{"compound": "Ge2 Ni3 Ru1 Si2", "space_group": "Amm2", "method": "r2SCAN meta-GGA", "volume [Å3/atom]": 12.6}
{"compound": "In1 Mn1 Rh2", "space_group": "P4/mmm", "system": "120° spin spiral", "method": "DFT (PBEsol)", "total magnetic moment per atom [μB per atom]": 0.00}
{"compound": "TaTi3O8", "space_group": "R-3", "method": "r2SCAN meta-GGA", "aggregate shear-wave velocity VS [km s⁻¹]": 3.763, "Debye temperature from elastic constants [K]": 586.1}
{"compound": "ordered PbSe₀.₈Te₀.₂", "space_group": "P6₃/mmc", "method": "PET-OMat-S (machine-learned potential)", "remark": "without LO-TO splitting", "top zone-centre optical mode [cm⁻¹]": 130}
{"compound": "Cd1 Pt5 Si1", "space_group": "P4/mmm", "method": "DFT (PBEsol)", "frequency of the lowest Γ-point optical mode (negative values denote imaginary frequencies) [cm⁻¹]": 59.94}
{"compound": "hemusite (Cu₆SnMoS₈)", "system": "pressure: 4 GPa", "method": "DFT (PBEsol)", "calculated energy gap [eV]": 0.58}
{"compound": "Mn3FeAl4", "space_group": "P4/mmm", "method": "MGGAC", "total magnetic moment per atom [μB per atom]": 1.38}
{"compound": "La1 Lu2 O4", "space_group": "Cmcm", "method": "DFT (PBEsol)", "remark": "without LO-TO splitting", "top zone-centre optical mode [cm⁻¹]": 529}
{"compound": "Cu1 S1 Sb1 Si1", "space_group": "R3m", "method": "HSE06 hybrid DFT", "ΔEf [eV atom⁻¹]": -0.25}
{"compound": "Ag1 Cu1 S3 Sc2 Te1", "space_group": "Cm", "method": "r2SCAN meta-GGA", "ΔEf [eV atom⁻¹]": -1.18}
{"compound": "Cr2 Se2 Te2 Ti1", "space_group": "Cm", "system": "-1% axial strain in the [100] direction", "method": "DFT (PBEsol)", "calculated energy gap [eV]": 0.00}
{"compound": "Cr1 Sn2", "space_group": "P6₂22", "system": "(0001) in-plane biaxial strain of +0.75%", "method": "r2SCAN+SOC", "calculated energy gap [eV]": 0.00}
{"compound": "Mn5 V3", "space_group": "Cmmm", "system": "in the unit cell of Mo₅V₃", "method": "DFT (PBEsol)", "remark": "doubtful", "total magnetic moment per atom [μB per atom]": 0.87}
{"compound": "Hf1 S4 W1", "space_group": "Cmm2", "method": "vdW-DF3-opt1", "DOS within ~0.2 eV of EF [states/eV per atom]": 0.572}
{"compound": "ordered In₀.₆₂₅Ga₀.₃₇₅S", "space_group": "P3m1", "method": "r2SCAN+D3(BJ)", "volume [Å3/atom]": 24.5}
{"compound": "Cr5 Ta3", "space_group": "Cmmm", "method": "PET-OMat-S (machine-learned potential)", "G_VRH [GPa]": 68.78, "Young's modulus (Voigt–Reuss–Hill average) [GPa]": 186.0, "ν (Hill average)": 0.352, "polycrystalline longitudinal sound velocity [km s⁻¹]": 5.053, "aggregate shear-wave velocity VS [km s⁻¹]": 2.412, "Debye temperature from elastic constants [K]": 334.3}
{"compound": "In5 Pd1", "space_group": "P4/mmm", "system": "-0.75% axial strain in the [110] direction", "method": "r2SCAN meta-GGA", "calculated energy gap [eV]": 0.00}
{"compound": "Ga6AlPSb6", "space_group": "Imm2", "method": "r2SCAN meta-GGA", "volume [Å3/atom]": 27.5}
{"compound": "ordered Mg₀.₆₂₅Zn₀.₃₇₅", "space_group": "Cmmm", "method": "PET-MAD-S 1.6 (machine-learned potential)", "volume [Å3/atom]": 18.5}
{"compound": "Ir8 Ru1", "space_group": "I4/mmm", "system": "-1.5% axial strain in the [100] direction", "method": "MACE-MPA-0 (machine-learned potential)", "volume [Å3/atom]": 14.2}
{"compound": "C₁₃H₉BrN₂O₂Se", "space_group": "P2₁/c", "method": "rVV10", "frequency of the lowest Γ-point optical mode (negative values denote imaginary frequencies) [cm⁻¹]": 15.26}
{"compound": "Al1 As2 In5 N4", "space_group": "P3m1", "system": "in the unit cell of In₅AlN₄P₂", "method": "r2SCAN meta-GGA", "DOS within ~0.4 eV of EF [states/eV per atom]": 0.115}
{"compound": "NaLiZnSe2", "space_group": "P3m1", "method": "SevenNet-0+D3(BJ) (machine-learned potential)", "bulk modulus B [GPa]": 36}
{"compound": "Br6 Cs2 Fe1 Na1", "space_group": "Fm3̄m", "method": "PBEsol+SOC", "remark": "not the ground state", "total magnetic moment per atom [μB per atom]": 0.50}